First-principles data

a-InZnO (In:Zn = 1:3), In atom (bonded to 6 O at 2.14 to 2.30 Å), pristine, quenched model 7 by r²SCAN with semicore states (remark: such values missed their lab check, which had only other elements; a learned potential made the glass) -> QCC C_Q for In-115 -190 MHz
a-InGaO (In:Ga = 3:1), In atom (bonded to 6 O; 3.59 Å from the defect) at interstitial H (charge -1; as H on metal; nearest metals Ga at 1.7 Å, In at 2.0 Å, Ga at 2.6 Å, In at 3.6 Å and Ga at 3.7 Å) by HSE06 on r²SCAN geometries (remark: such values missed their lab check, which had only other elements; a learned potential made the glass; usually not the lowest form at this charge) -> QCC C_Q for In-115 -217 MHz
amorphous multicomponent oxide with In, Ga and Zn cations in a mole ratio of 2:3:1, In atom (bonded to 5 O; 3.81 Å from the defect) at an O vacancy holding one H (charge +1; as H on metal; the missing O was bonded to 1 In and 2 Ga; nearest metals Ga at 1.8 Å, In at 1.9 Å, Ga at 2.8 Å, Ga at 3.3 Å and Ga at 3.4 Å) by HSE06 on r²SCAN geometries (remark: such values missed their lab check, which had only other elements; a learned potential made the glass) -> QCC C_Q for In-115 213 MHz
a-InGaO (In:Ga = 1:1), In atom (bonded to 5 O at 2.04 to 2.32 Å), pristine, quenched model 7 by LAK on r²SCAN geometries (remark: such values missed their lab check, which had only other elements; a learned potential made the glass) -> QCC C_Q for In-115 -409 MHz
amorphous In-Zn oxide (In:Zn = 5:1), In atom (bonded to 5 O; 3.36 Å from the defect) at an O vacancy with one H 2.8 Å away (charge -1; as H on metal; the missing O was bonded to 3 In; the metals nearest to the vacant site are In at 1.5 Å, In at 1.9 Å, In at 2.3 Å, In at 2.8 Å and In at 3.4 Å) by DFT-r2SCAN (remark: such values missed their lab check, which had only other elements; a learned potential made the glass; metals trap two of the electrons, and in HSE06 such forms are almost never as stable as charge +1; the sign means little, as η is near 1) -> QCC C_Q for In-115 102 MHz, quadrupolar asymmetry parameter η_Q 0.95
amorphous multicomponent oxide with In, Ga and Zn cations in a mole ratio of 2:1:2, In atom (bonded to 5 O; 2.91 Å from the defect) at an O vacancy (charge 0; the missing O was bonded to 1 In, 1 Ga and 1 Zn; nearest metals Ga at 1.7 Å, Zn at 1.8 Å, Zn at 2.6 Å, In at 2.9 Å and Ga at 3.7 Å) by LAK on r²SCAN geometries (remark: such values missed their lab check, which had only other elements; a learned potential made the glass) -> QCC C_Q for In-115 208 MHz
a-InGaO (In:Ga = 2:1), In atom (bonded to 6 O at 2.05 to 2.32 Å), pristine, quenched model 5 by LAK on r²SCAN geometries (remark: such values missed their lab check, which had only other elements; a learned potential made the glass) -> QCC C_Q for In-115 -257 MHz
a-InZnO (In:Zn = 2:1), In atom (bonded to 5 O; 3.02 Å from the defect) at interstitial H (charge -1; as H on metal; nearest metals Zn at 1.7 Å, In at 2.1 Å, In at 3.0 Å, Zn at 3.3 Å and In at 3.9 Å) by HSE06 on r²SCAN geometries (remark: such values missed their lab check, which had only other elements; a learned potential made the glass; usually not the lowest form at this charge) -> QCC C_Q for In-115 290 MHz
glassy In2O3, In atom (bonded to 5 O at 2.08 to 2.16 Å), pristine, quenched model 7 by LAK on r²SCAN geometries (remark: such values missed their lab check, which had only other elements; a learned potential made the glass) -> QCC C_Q for In-115 166 MHz
amorphous multicomponent oxide with In, Ga and Zn cations in a mole ratio of 3:2:1, In atom (bonded to 5 O at 2.00 to 2.32 Å), pristine, quenched model 5 by LAK on r²SCAN geometries (remark: such values missed their lab check, which had only other elements; a learned potential made the glass) -> QCC C_Q for In-115 -291 MHz
amorphous In-Ga-Zn oxide (In:Ga:Zn = 2:1:3), In atom (bonded to 5 O at 2.04 to 2.26 Å), defect-free, quenched sample 5 by LAK on r²SCAN geometries (remark: such values missed their lab check, which had only other elements; a learned potential made the glass) -> QCC C_Q for In-115 269 MHz
a-InZnO (In:Zn = 1:1), In atom (bonded to 6 O; 2.59 Å from the defect) at interstitial H (charge +1; as a hydroxyl; nearest metals In at 2.6 Å, In at 2.6 Å, In at 2.8 Å, Zn at 2.9 Å and Zn at 3.1 Å) by HSE06 on r²SCAN geometries (remark: such values missed their lab check, which had only other elements; a learned potential made the glass) -> QCC C_Q for In-115 137 MHz